Computed values

[DFT-LDA] Hf2 S5 Se1 Ti1 (Cm, no. 8), isolated sheet, 1 layer: calculated E_g = 0.4 eV
[DFT (PBEsol)] Ge3 Ir4 Mg1 Sr2 (P-4m2, no. 115), neutral H in an interstitial position, 30-atom cell: average DOS within approximately ±0.4 eV of the Fermi level = 0.364 states/eV per atom